First-principles data

| compound | symmetry | theory | result |
|---|---|---|---|
| C23H12OS2 | C2 | r²SCAN+rVV10 | energy above the hull (EAH) 226 meV per atom; cohesive energy per atom 5.58 eV per atom; ρ_calc 1.59 g/cm3 |
| BaNpTiO6 | P-31c | r²SCAN+U | energy above the hull (EAH) 49 meV per atom; ρ_calc 5.92 g/cm3 |
| RaTcO3 | P63/mmc | DFT (r2SCAN) | energy above the hull (EAH) 0.0 meV per atom; cohesive energy per atom 5.58 eV per atom; ρ_calc 8.53 g/cm3; E_form (SOC) -2.332 eV per atom |
| TlC3H2Se | P-1 | DFT (r2SCAN) | energy above the hull (EAH) 188 meV per atom; cohesive energy per atom 4.60 eV per atom; ρ_calc 4.84 g/cm3; E_form (SOC) 0.007 eV per atom |